an isolated pair of neutral Ar and Mn atoms (lowest electronic state found, relative to the separate atoms) was studied in scalar-relativistic PBE0 (remark: not checked against measurements), where its interatomic potential energy U(r) at r = 0.5 Å equals 891.3 eV, its interatomic potential energy U(r) at r = 0.6 Å equals 521.4 eV, its interatomic potential energy U(r) at r = 0.7 Å equals 299.3 eV, its interatomic potential energy U(r) at r = 0.8 Å equals 174.5 eV, its interatomic potential energy U(r) at r = 0.9 Å equals 109.6 eV and its interatomic potential energy U(r) at r = 1 Å equals 73.56 eV.
Within r2SCAN+rVV10//rev-vdW-DF2, solid Al(C9H11F6N2O)(Me)2 (C9H11F6N2O has SMILES CN(C)CCN=C(C=C([O-])C(F)(F)F)C(F)(F)F) (ordered model of a disordered molecular solid, space group P21/c, 4 formula units in the primitive cell, assumed isostructural with the indium analog) (remark: the same calculation in rev-vdW-DF2 missed its lab check on differences between like compounds) is found to have an E_sub (no ZPE or thermal corrections) of 119.7 kJ mol⁻¹ and an enthalpy change on sublimation at 298 K of 113.7 kJ mol⁻¹.
Within RPBE//rev-vdW-DF2, the reaction Co(iPr-dad)2* → Co(CH3CH(CH3)NCHCNCH(CH3)CH3)(iPr-dad)* + H* on Co/Si-terminated CoSi(100) (iPr-dad: 1,4-diisopropyl-1,4-diazabutadiene) is found to have an apparent activation energy relative to the gas-phase reactant of 1.06 eV.
Within DFT (PBEsol), Al-doped tetragonal (P42/nmc) HfO2 with Al on 6.25% of cation sites and compensating vacancies on 1.56% of O sites (in-plane lattice fixed to the polar phase's (111) plane at -2% biaxial strain, most stable orientation of this phase, one Hf30Al2O63 special quasirandom structure) (remark: the same calculation in r2SCAN+rVV10 missed its lab check; the polar phase is strongly distorted; the tetragonal cell is distorted, and is tetragonal only on average) is found to have an energy referenced to the polar Pca21 film of 2.7 meV per formula unit.
Within B2GP-PLYP-D3(BJ)//ωB97X-D3(BJ), e + SnCl3(O2CH) → Cl + SnCl2(O2CH)+ + 2e (dissociative ionization, gas phase) (remark: not checked against measurements) is found to have a 0 K thermochemical limit for the reaction of 11.38 eV.
One impact of a neutral 50 eV Ar atom on p(2×2)-reconstructed clean Si(100) with buckled dimers (incident at 30° from the normal, on a line that passes 0.40 Å from Si 0.7 Å below the top and 1.33 Å from Si 1.4 Å below the top, slab at 0 K, at the moment of the greatest force on the projectile) was studied in PBEsol on r2SCAN geometries (remark: not checked against measurements; one trajectory, not a mean), where its potential energy with respect to the substrate at rest and the projectile at infinite separation equals 20.07 eV.
a single Mo adatom on α-cristobalite SiO2(101) with 4.9 F per nm² (no chemical reaction with the support) was studied in HSE06+D3(BJ)//r2SCAN+rVV10 (remark: the same calculation in r2SCAN+rVV10 missed its lab check; rests on an intact structure that is metastable against reacting with the surface), where its energy released on adsorbing a free atom from vacuum (positive if exothermic) equals 0.33 eV.
Within r2SCAN + T-matrix and Boltzmann transport, interstitial Au (Au_{i}) in germanium-I (q = +1, without phonon-carrier scattering) (remark: this method missed its lab check on dopants that give free carriers; rough, as an atom is too loosely held to be harmonic) is found to have a κ_ph (T = 300 K, n_def = 1 × 10¹⁷ cm⁻³) of 60.1 W m-1 K-1, a lattice thermal conductivity at 300 K for a defect concentration of 1 × 10¹⁸ cm⁻³ of 57.7 W m-1 K-1, a κ_lat(300 K) at a defect concentration of 1×10¹⁹ cm⁻³ of 46.7 W m-1 K-1 and a lattice thermal conductivity κ_L (300 K, 1e20 defects/cm³) of 25.2 W m-1 K-1.
Within LAK + Landauer transport, P at a (10-13)[1-210] STGB in hcp Ru (substituted for Ru, areal solute concentration 1.5 atoms/nm²) (remark: the same calculation in r2SCAN missed its lab check on pure metals' clean boundaries; may not be converged) is found to have an increase in resistance-area product over the clean boundary of 0.088 fΩ m², an area-normalized resistance of 0.407 fΩ m², a mean reflection coefficient for electrons of 41.9 % and a G/A (Landauer) of 1.030 ×10¹⁵ S/m².
Within hybrid DFT (HSE06), a Si dangling bond (backed by three Si, a centre of the Pb family) near the interface of SiO2 on (111)-oriented Si (structure model 2) (in the silicon, 1.6 Å away from interface 1) (remark: one site in one model; shallow levels aren't counted) is found to have a preferred charge state for a Fermi level at the Si valence-band edge of 1 e and an equilibrium defect charge for the Fermi level at E_C of Si of -1 e.
Within r2SCAN-D4//ωB97X-D3(BJ), gaseous TiCp⁻ (triplet, anion of: (cyclopentadienyl)titanium) (remark: the singlet is spin-contaminated, so the true gap is probably about twice this; a ground state's spin is unsure; an electronic state is unsure) is found to have an E(singlet) − E(triplet) of 0.31 eV.
the elementary step CH2CC* → CHCC* + H* at the Al/Sc-terminated (111) surface of Al3Sc was studied in rev-vdW-DF2 (remark: not checked against measurements), where its surface reaction energy ΔE, each adsorbate in its own cell equals -0.36 eV.
Within HISS, Pt incorporated on the Hf sublattice (Pt_{Hf}) in ordered Hf0.5Zr0.5O2 in Pc, #7 (total spin moment of 1 μB in the +1 charge state and 0 μB in the 0 charge state) (remark: such values missed their lab check) is found to have an E_em for electron capture at q = +1 (vertical, if radiative) of 3.88 eV and a vertical absorption energy for exciting an electron from the defect at charge 0 to the conduction band of 6.17 eV.
gaseous MoO2(NMe2) (name: (dimethylamido)dioxomolybdenum) was studied in ωB97M-V without VV10//ωB97X-D3(BJ) (remark: not checked against measurements), where its electronic contribution to the mean static polarizability equals 12.2 Å^3.
Within r2SCAN + SOC, Chevrel-phase TlMo6Se8 (relaxed using the r2SCAN functional) is found to have a ballistic conductance per unit area across the (0001) plane of 0.162 ×10¹⁵ S/m², a ballistic conductance per unit area across the (10-10) plane of 0.144 ×10¹⁵ S/m², a ballistic conductance per unit area across the (11-20) plane of 0.144 ×10¹⁵ S/m² and a ballistic conductance per unit area across the (10-11) plane of 0.145 ×10¹⁵ S/m².
Within DFT (PBEsol), (Mg, Ta)-codoped w-AlN with Mg on 16.7% and Ta on 8.33% of cation sites ((0001)-oriented film at -1% biaxial strain, single Al36Mg8Ta4N48 special quasirandom structure, monodomain) (remark: not checked against measurements) is found to have an elastic stiffness coefficient c11 (Voigt notation) of 329 GPa, an elastic stiffness coefficient c12 (Voigt notation) of 141 GPa, an elastic stiffness coefficient c13 (Voigt notation) of 112 GPa, an elastic stiffness coefficient c33 (Voigt notation) of 287 GPa and an elastic stiffness coefficient c44 (Voigt notation) of 90 GPa.